| Crystal | Space group | Case | Method | Result |
|---|---|---|---|---|
| LiNiCdIn | F-43m | - | r2SCAN | calculated energy gap 0.00 eV |
| Na₂GeTaO₅F | Pc | - | r2SCAN | ρ 5.94 g/cm^3; energy above the lowest-energy combination of other phases 77 meV atom⁻¹; cohesive energy 5.42 eV atom⁻¹ |
| Cs₂Nb₃Tc₃S₆ | P-6 | - | r2SCAN+rVV10 | shear modulus μ 20 GPa; Young's modulus of elasticity 51 GPa |
| LiAg₂InF₆ | Fm-3m | - | r2SCAN | ΔEf -2.19 eV atom⁻¹ |
| Na₄AgVCl₈ | Cmmm | - | r2SCAN+rVV10 | atomic volume 23.7 A^3/atom |
| Li3FeAl2O6 | C2/m | - | r2SCAN+U | ΔEf -2.66 eV atom⁻¹ |
| Mn₂(BF₄)F₃ | C2 | - | r2SCAN+U+rVV10 | site magnetic moment (max.) 4.11 μ_B; magnetic polarization J 0.00 T; magnetic energy difference ΔE = E_other − EFM (lowest-energy other order) -18 meV per magnetic atom |
| SrV₂O₆ | Cmc2₁ | treated as non-magnetic | r2SCAN+rVV10 | ΔEf -2.83 eV atom⁻¹ |
| Li₂Zn(CO₃)₂ | P-1 | - | r2SCAN+rVV10 | ΔEf -1.84 eV atom⁻¹ |
| CsAg | Fm-3m | - | r2SCAN | atomic volume 54.9 A^3/atom |
| La₂C₂Sb | C2/m | - | r2SCAN | ΔEf -0.74 eV atom⁻¹ |
| U₂Co₂Sn | P4/mbm | - | r2SCAN | ρ 12.66 g/cm^3; energy above the lowest-energy combination of other phases 32 meV atom⁻¹; cohesive energy 4.87 eV atom⁻¹; density of states at the Fermi energy 1.01 per eV per atom |